Computed values

We ran HSE on a Li substitutional on Ga adjacent to a Fe substitutional on Ga (Li_Ga–Fe_Ga) in monoclinic Ga2O3 (remark: another spin is within 0.1 eV) and found that its spin magnetic moment in the +2 charge state is 3 μB.